Calculated properties

compound, case, theory, remark, total energy with respect to the polar structure [meV per 8-atom cell]
single NbOI2-type layer of NbOClI placed with Cl at the top and I at the bottom, "in a form with the cell's two metals shifted opposite ways, on the polar form's lattice", r2SCAN+rVV10, not checked against measurements, 4.04